Formula; Symmetry; Theory; Calculated energy gap [eV]
ordered Ge₀.₂₅Si₀.₇₅O₂; Cmmm; HSE06@PBE; 5.93